Simulation summary

Formula & Space group & Theory & Remark & Magnetic moment [μB per atom] \\
\hline
SnHf2Ba3O9 & P-3m1 & r2SCANh & - & 0.00 \\
FeHg4Se5 & Cm & r²SCAN & the magnetic order is undecided & 0.00 \\